Calculated properties

| crystal | symmetry | case | theory | remark | isotropic ¹³C hyperfine coupling constant [MHz] | ¹³C anisotropic hyperfine parameter b (A∥ = a + 2b) [MHz] | Voronoi spin population of the atom [electrons] |
|---|---|---|---|---|---|---|---|
| 4H-SiC | P6_3mc, hexagonal | substitutional Mg on the Si site next to substitutional Ti on the Si site (MgSi–TiSi), 4H polytype, charge 0, spin 1, on the quasi-cubic site of Si and the quasi-cubic site of Si, about C1 symmetry, nucleus: C with 3 Si at 1.83 to 1.85 Å and 1 Mg at 2.12 Å, 3.43 Å from the atom with the most spin | DD-PBE0 on HSE06 geometries | the ground state is unsure | 12.5 | 12.1 | 0.253 |
| cubic diamond (C) | - | Mg-vacancy complex (MgC–VC), charge -3, spin 1/2, about Ci symmetry, nucleus: C with 4 C at 1.53 to 1.55 Å, 2.42 Å from the atom with the most spin, mean of 4 alike | PBEsol on HSE06 geometries | not a gapped ground state in this method | 6.97 | 1.36 | 0.010 |